When Ti2MnOs in Fm-3m (at 3 GPa) is calculated with PBE, the net magnetization is 0.12 μ_B/atom.